V$_{3}$MoO$_{6}$ (space group R3, no. 146)
functional: r²SCAN+U, with HSE06's ε∞
highest optical phonon frequency for q → 0 including the nonanalytic term: 691 cm⁻¹